Calculated properties

| Formula | Space group | System | Theory | Surface energy γ [J/m2] |
|---|---|---|---|---|
| Er2Pd3Ga5 | Cmc21 | (041) surface | r²SCAN | 1.3 |
| tetragonal Ba$_{5}$Bi$_{2}$O$_{2}$ | P4/mmm, #123 | (102) surface | r2SCAN+rVV10 | 0.6 |